formula, symmetry, case, method, density of states within about 0.4 eV of the Fermi level [states/eV per atom]
trigonal Ge3Si2C, "P3m1, no. 156", "aluminum-on-germanium substitution (site 2 of 3), with 16.7% aluminum", rSCAN, 0.138